Calculated properties

A Ga atom (neighbours O at 1.78, 1.88, 1.89 and 1.92 Å; nearest metal Ga at 2.97 Å; 2.87 Å from the defect) at interstitial H (charge +1; as a hydroxyl; nearest metals Ga at 2.3 Å, Ga at 2.6 Å, In at 2.7 Å, Ga at 2.9 Å and Ga at 3.1 Å) in a-InGaZnO₄ at a low density of 4.75 g/cm³ was studied in HSE06 ΔSCF on r²SCAN geometries (remark: not checked against measurements; a learned potential made the glass; includes a lasting rearrangement of the glass; without the cell's charged background, about 0.2 eV higher per unit of positive charge), where its Ga 2p XPS binding energy shift vs. the mean over Ga atoms in the defect-free film equals 0.30 eV.